DFT results

Formula; Case; Method; Remark; Result
near-interface N_O in an a-HfO2/a-SiO2 stack; 1.3 Å from interface 1 in a-HfO2, coordinated by 3 Hf; HISS; "one site in one model; a metastable level in HSE06; the same calculation in HSE06 missed its lab check"; (0/-1) charge transition level above the a-HfO2 VBM 2.62 eV
missing O atom near the interface of amorphous HfO2 with amorphous Al2O3; at a depth of 5.0 Å in amorphous Al2O3 from interface 1; HISS; "one site in one model; a metastable level in HSE06; the defect moves or rebonds away from this site; includes a wider rearrangement of the stack; an unsure charge correction; a lower structure may be missing; the same calculation in HSE06 missed its lab check"; (+2/+1) charge transition level above the a-HfO2 VBM 5.37 eV